cubic ScAl₃N₄ [P4̄3m, cubic] by r²SCAN0 -> formation energy referenced to the F4̄3m phases of AlN and ScN 97.54 meV/atom